DFT results

compound, space group, method, mean density of states in a window of roughly ±0.4 eV centred on E_F [states/eV per atom], isotropic shear modulus μ (Hill approximation) [GPa], modulus of elasticity (Hill average) [GPa], elastic stiffness coefficient c11 [GPa], elastic stiffness coefficient c12 [GPa], elastic stiffness coefficient c13 [GPa]
Hf1 P4 V6, P-6m2, r2SCAN, 0.789, 73.61, 197.1, 302.6, 191.9, 140.4